DFT results

Calculations on Si substituting for Ga in Ti6Ga2N (P4/mmm) (1 in 8) with r2SCAN yield a N(E) within ~0.4 eV of E_F of 0.951 states/eV per atom. With PBEsol+SOC, we obtain for the point defect Ni_{Cu} in Pt7Cu (No. 225) (1 in 4) (remark: doubtful: the run may have ended in a false, metastable or unconverged electronic or spin state) a N(E) within ~0.4 eV of E_F of 1.277 states/eV per atom, a net spin magnetisation per cell of 0.003 Bohr magnetons and a largest atomic spin magnetic moment of 0.001 Bohr magnetons. With WC, we obtain for NbMo2Al12 (No. 8) a N(E) within ~0.4 eV of E_F of 0.423 states/eV per atom. Calculations on the point defect S_{N} (site 3 of 6) in Hf2Zr2N3 (No. 8) (1 in 18) with PBEsol (remark: doubtful: the cells may differ in a second way, such as a distortion that only some of them made, so their differences needn't come from the stated change) yield a N(E) within ~0.4 eV of E_F of 0.428 states/eV per atom. Calculations on the point defect Ta_{V} in 2H-VS2 (No. 194) (1 in 8) with rev-vdW-DF2 yield a N(E) within ~0.4 eV of E_F of 0.536 states/eV per atom, a spin polarisation of the electronic states near the Fermi level of -16.10 %, a net spin magnetisation per cell of 5.917 Bohr magnetons and a largest atomic spin magnetic moment of 0.752 Bohr magnetons. Calculations on a neutral Pd-on-P antisite (4-fold site) in Ca2Pt2Pd2P3 (I-4m2) (36-atom cell) with OFR2 yield a N(E) within ~0.4 eV of E_F of 0.390 states/eV per atom. With vdW-DF2, we obtain for Hf3Co2Ga4 (No. 174) a N(E) within ~0.4 eV of E_F of 0.515 states/eV per atom. With r2SCAN, we obtain for Mg5La2Y (No. 12) a N(E) within ~0.4 eV of E_F of 0.767 states/eV per atom. With HISS, we obtain for IrPdCuGa (No. 216) a N(E) within ~0.4 eV of E_F of 0.237 states/eV per atom. With HSE06, we obtain for the point defect Vac_{La}^{0} in LaAl3Si (No. 107) (25-atom cell) a N(E) within ~0.4 eV of E_F of 0.353 states/eV per atom. Calculations on La2Au4Zn2AlGa (No. 21) with optB88-vdW (remark: doubtful: it relaxed to a cell whose proportions differ from the given one's by over 8%) yield a N(E) within ~0.4 eV of E_F of 0.605 states/eV per atom and an E_mix (ref. LaAu2ZnAl and LaAu2ZnGa, both I-4m2) of -2.521 meV/atom. Calculations on Sc6SiSe3S2 (No. 12) with PBEsol yield a N(E) within ~0.4 eV of E_F of 0.441 states/eV per atom, a G_Hill of 56.47 GPa, a Young's modulus (Voigt–Reuss–Hill average) of 140.8 GPa, a polycrystalline Poisson's ratio ν (Hill average) of 0.247, a longitudinal sound velocity v_l (polycrystalline) of 6.176 km s⁻¹ and a speed of sound (shear waves, polycrystal) of 3.582 km s⁻¹. Calculations on Au substituting for Ni in L12 Ni3Ge (Pm-3m) (4.17% Au) with MS-PBEl yield a N(E) within ~0.4 eV of E_F of 0.603 states/eV per atom. With HSE06, we obtain for the point defect Zn_{Ga} in MgHfRhGa (No. 216) (1 in 8) a N(E) within ~0.4 eV of E_F of 0.392 states/eV per atom. Calculations on Ba2TiMoO6 (No. 139) with r2SCAN yield a N(E) within ~0.4 eV of E_F of 0.352 states/eV per atom. Calculations on the point defect Pb_{As} (5-fold site) in La2Pd4As3Te (No. 21) (1 in 9) with r2SCAN-L yield a N(E) within ~0.4 eV of E_F of 0.451 states/eV per atom. With HSE06, we obtain for LaTi7Ni4 (No. 8) (close pair) a N(E) within ~0.4 eV of E_F of 0.739 states/eV per atom. Calculations on P substituting for S in AuCu2GaS4 (I-42m) (1 in 16) with HSE06 yield a N(E) within ~0.4 eV of E_F of 0.413 states/eV per atom. Calculations on the point defect Ir_{Rh} in TaRhCu4 (No. 216) (1 in 4) with r2SCAN yield a N(E) within ~0.4 eV of E_F of 0.370 states/eV per atom. Calculations on Cu3AsS4 (No. 31) with HSE06 yield a N(E) within ~0.4 eV of E_F of 0.001 states/eV per atom. Calculations on a neutral Sc vacancy in LaY2ScP4 (P2/m) (32-atom cell) with PBEsol yield a N(E) within ~0.4 eV of E_F of 0.370 states/eV per atom. Calculations on W4AlSe8 (No. 216) with GFN1-xTB (tight binding) yield a N(E) within ~0.4 eV of E_F of 0.616 states/eV per atom. With LDA, we obtain for Sb substituting for Si in Y2Cr2CSi2 (C2/m) (1 in 8) a N(E) within ~0.4 eV of E_F of 0.572 states/eV per atom. With PBEsol, we obtain for CdPtRh2O6 (Cmmm) a N(E) within ~0.4 eV of E_F of 0.626 states/eV per atom. With HSE06, we obtain for the point defect Pb_{Al} in Rh5Al (No. 65) (1 in 6) a N(E) within ~0.4 eV of E_F of 0.729 states/eV per atom. With LDA, we obtain for Se substituting for Te (3-fold site) in hexagonal Sb2Te (P-3m1) (8.33% Se) (remark: doubtful) a N(E) within ~0.4 eV of E_F of 0.164 states/eV per atom. Calculations on Nb substituting for Mo (next to 1 Mo and 7 Ta) in Ta4Mo3 (R3m) (1 in 12) with PBEsol yield a N(E) within ~0.4 eV of E_F of 0.851 states/eV per atom. Calculations on the point defect Zr_{Ta} in TaWN (No. 129) (1 in 8) with LDA yield a N(E) within ~0.4 eV of E_F of 0.272 states/eV per atom. Calculations on the point defect Vac_{Sc}^{0} (site 3 of 3) in Sc5Ru4Ga (No. 123) (40-atom cell) with r2SCAN yield a N(E) within ~0.4 eV of E_F of 0.690 states/eV per atom. Calculations on TiNiP (Pnma) with HSE06 yield a N(E) within ~0.4 eV of E_F of 0.424 states/eV per atom. With OFR2, we obtain for Nb6CN2 (No. 149) a N(E) within ~0.4 eV of E_F of 0.368 states/eV per atom. With r2SCAN, we obtain for SrAu2Ge2 (No. 69) a N(E) within ~0.4 eV of E_F of 0.311 states/eV per atom.